We ran HSE on Pr2Zr2O5S2 (I4/mmm) and found that its magnetic moment is 0.36 μB/atom.
In experiments on CoPd (phase not stated) at ambient pressure, the saturation moment per atom is 1.16 μB. When orthorhombic CoPd (Pmma) (at 20 GPa) is calculated with r2SCAN-L, the magnetic moment is 1.12 μB/atom.